amorphous SiO2 with 4.1 OH per nm², etch step (*O)3SiCl + HCl(g) + H2O(g) → (*O)2SiCl2 + *OH + H2O(g) (HCl breaking the Si-O back bond, with H2O as the proton's relay), at the Si that starts bonded to O at 1.60, O at 1.62, O at 1.64 and Cl at 2.04 Å, whose 1.64 Å bond breaks, 1.45 nm² cell | rev-vdW-DF2//r²SCAN+rVV10 (remark: not checked against measurements; one patch of a glass that a learned potential made; one site of one small amorphous model; the reference surface relaxed to a lower form; the surface is metastable, as it has a lower form) | pre-reaction coadsorption energy of the two molecules (negative values indicate binding): -1.05 eV | reaction energy ΔE$_r$ (free reactants → free products): -0.87 eV | reaction energy E$_{rxn}$ (separated reactants to separated products, best of the sites sampled): -0.93 eV | ΔE$_{rxn}$ from isolated reactants to adsorbed products (before desorption): -1.67 eV | energy required to desorb the volatile reaction product: 0.79 eV